At the DFT-r2SCAN level, Mo5Ti (C2/m, No. 12) shows a bulk modulus of 244 GPa.
At the r2SCAN+rVV10 level, Ga2FeS4 (P-3m1, No. 164) shows a bulk modulus of 43 GPa.
At the r2SCAN+rVV10 level, Cr5RbTe8 (C2/m, No. 12) shows a log moment slope with log volume of 0.37 and a hydrostatic bulk modulus of 39.0 GPa.
At the r2SCAN+U shifted to the HSE06 gap level, TiSrCsF6 (Imma, No. 74) shows an onset of direct absorption at 1 per μm of 7.46 eV, a computed onset above band gap of 4.21 eV, an onset of direct absorption at 10 per μm of 7.94 eV, a direct absorption at 589 nm of 0.00 per μm and an efficiency of an ideal solar cell 0.5 μm thick by direct absorption of 0.2 %.
According to DFT-r2SCAN, Rh2CaAs2 (P4/nmm, No. 129) has a field gradient Vzz (Ca) of 0.56 ×10²¹ V/m², a field gradient's asymmetry (Ca) of 0.00, a quadrupole coupling size (Ca) of 0.549 MHz and a highest NQR line (Ca) of 0.118 MHz.
According to DFT-r2SCAN, Sn5Ag6Ca3 (Immm, No. 71) has an absorption of a small sphere in water (400 to 700 nm) of 14 μm²/μm³ and an absorption of a small sphere in water (700 to 1350 nm) of 6.3 μm²/μm³.
According to DFT-r2SCAN, TaYON2 (Pnma, No. 62) has an energy of formation of -2.20 eV per atom.
According to DFT-r2SCAN, In3CuZr2 (Cm, No. 8) has a field gradient Vzz (Cu) of -0.89 ×10²¹ V/m², a field gradient's asymmetry (Cu) of 0.55, a quadrupole coupling size (Cu) of 4.72 MHz and a highest NQR line (Cu) of 2.48 MHz.